First-principles data

Q: What does r²SCAN give for a S₄Sc₈Se₃(010) slab (space group C2/m, no. 12) (remark: on the Sc4SeS2 side of (010), next to Sc)?
A: The energy barrier for H₂ dissociation from the molecularly adsorbed state (r²SCAN) is 0.35 eV, the activation barrier Ea for dissociative adsorption of H₂(g) calculated with the r2SCAN functional is 0.147 eV, the r2SCAN dissociative adsorption energy of H₂ (adjacent fragments) is -1.24 eV and the r2SCAN transition-state energy for H₂ dissociation is 0.15 eV.

Task: estimate the r²SCAN result for L12 FePt3 (space group Pm-3m).
Answer: mean formation energy of a set of vacancies 1.23 eV

Q: What does r²SCAN give for AgAlV (space group P4/nmm, no. 129)?
A: The volume per atom is 15.1 Å³/atom.

Q: What does the study of a defect (r2SCAN, against HSE06's band edges) give for Sᵢ in N₂OZr₂ (space group C2/m, no. 12)?
A: The ΔEf of the defect at midgap under optimal growth conditions for its formation is 4.72 eV and the interstitial formation energy at mid-gap (elemental reference) is 2.71 eV.

Task: estimate the r²SCAN result for YCuW2O8 (space group P2/c).
Answer: theoretical density 7.35 g cm⁻³, formation energy with respect to competing phases 16 meV/atom and cohesion energy 6.35 eV atom⁻¹

Q: What does DD-r2SCANH with spin-orbit coupling give for Ge₃NaP₃ (space group Pmc2₁, no. 26)?
A: The DD-r²SCANH Eg(min. direct) − Eg(fundamental) is 0.32 eV.

Q: What does r²SCAN give for MnNd₂O₆Rh (space group P2₁/c, no. 14) (remark: 4f moments left out)?
A: The maximum local magnetic moment is 3.16 μB, the μ_0M_s is 0.00 T and the energy by which FM order is favored over the best competing order is -11 meV per magnetic atom.

Q: What does RPBE give for a Ga₃Se₄(211) slab (space group P4̄3m, no. 215)?
A: The surface energy is 0.02 J m⁻².

Q: What does r2SCAN+rVV10 give for S₂₈Si₅Y₁₂ (space group P1, no. 1)?
A: The bulk modulus is 74 GPa.

Q: What does r²SCAN give for Mg₂Pd₃Tm₃ (space group P6₃/mcm, no. 193)?
A: The E_form is -0.77 eV atom⁻¹.

Q: What does r2SCAN+rVV10 give for ZnInAsS (space group R3m)?
A: The theoretical density is 4.97 g cm⁻³, the formation energy with respect to competing phases is 114 meV/atom and the cohesion energy is 3.16 eV atom⁻¹.

Task: estimate the r2SCAN+U result for the (201) surface of La2MoO5 (space group P4/m) (remark: with the H2O split).
Answer: ΔE_ads(H₂O) at a metal/metalloid cation site -1.42 eV and adsorption energy difference (H₂O minus NH₃) at a metal or metalloid cation site -0.11 eV

Task: estimate the r2SCAN+rVV10 result for Ag₈Ge₄Hg₃RuS₈Te₈ (space group C2, no. 5).
Answer: volume per atom 26.1 Å³/atom

Q: What does PBEsol give for Ni₂PdTe₄ (space group Fd3̄m, no. 227)?
A: The E_form is -0.27 eV atom⁻¹.

Task: estimate the r²SCAN result for NTa₅₄ (space group P4̄m2, no. 115) (ISPIN = 1).
Answer: volume per atom 17.9 Å³/atom

Q: What does RPBE give for a Mo₅PtTa₆(001) slab (space group Immm, no. 71) (remark: on the Ta2MoPt side of (001), next to Mo and Ta)?
A: The RPBE dissociative adsorption energy of CH₄ (adjacent fragments) is -0.55 eV.

Q: What does r²SCAN give for an Al₄InRh₅(001) slab (space group P4/mmm, no. 123)?
A: The work function φ is 3.79 eV.

Task: estimate the r2SCAN+rVV10 result for Ni₂Se₃Ta (space group P2₁/m, no. 11).
Answer: volume per atom 19.2 Å³/atom

Q: What does HSE06 give for Al₂Mg₂SSe₄ (space group P3m1, no. 156)?
A: The calculated E_gap is 2.23 eV.

Q: What does r²SCAN give for potassium tetrathiophosphate (space group Pnma, no. 62)?
A: The bulk modulus is 19 GPa.

Task: estimate the r2SCAN+U+rVV10 result for Ba3Ni6V2O8(AsO4)4 (space group P1).
Answer: E_form -1.99 eV atom⁻¹

Q: What does r²SCAN give for BrCl₂CsHg (space group P4/mmm, no. 123)?
A: The rigidity modulus is 12 GPa and the Young's modulus is 32 GPa.

Task: estimate the r²SCAN result for an Al₂FeNi₅(221) slab (space group Cmmm, no. 65).
Answer: surface energy 2.07 J m⁻²

Task: estimate the r²SCAN result for the (10-10) surface of Ti2SiN (space group P63/mmc).
Answer: surface energy 1.63 J m⁻²

Task: estimate the HSE06 result for Cl₆Li₃Lu (space group C2, no. 5).
Answer: calculated minimum direct band gap 6.91 eV and calculated Eg (with SOC) 6.80 eV

Q: What does r²SCAN give for the (0001) surface of ZrFe6Sn6 (space group P6/mmm)?
A: The r2SCAN-calculated energy of nondissociative adsorption of CO₂ is -0.09 eV.

Task: estimate the r²SCAN result for the (210) surface of Co2MnSn (space group Fm-3m).
Answer: surface energy 1.87 J m⁻²

Q: What does HSE06 give for Be₁₅MnP₃₂Sn₁₆ (space group P4̄, no. 81)?
A: The calculated E_gap is 1.44 eV.

Q: What does r2SCAN+rVV10 give for CeIn₆PbPt₂ (space group I4/mmm, no. 139)?
A: The volume per atom is 23.5 Å³/atom.

Q: What does r2SCANh give for CdGaPS (space group R3m)?
A: The calculated E_gap is 2.24 eV.

Q: What does HSE06+D3 give for GeTe₄Zn₂ (space group I4̄, no. 82)?
A: The calculated minimum direct band gap is 1.25 eV, the calculated Eg (with SOC) is 0.58 eV, the theoretical density is 5.97 g cm⁻³ and the formation energy with respect to competing phases is 22 meV/atom.

Task: estimate the the study of a defect (r2SCAN+rVV10, against HSE06's band edges) result for Feᵢ in stannite Cu₂SiTe₄Zn (space group I4̄2m, no. 121).
Answer: ΔEf of the defect at midgap under optimal growth conditions for its formation 2.50 eV and interstitial formation energy at mid-gap (elemental reference) 1.62 eV